DFT results

## Σ3 asymmetric tilt GB in fcc Ag, (557̄) plane of one grain facing (1̄1̄3) of the other, tilt axis [11̄0]
DFT (r2SCAN) results
remark: may depend on the cell's size
d_min(Ag-Ag): 2.75 Å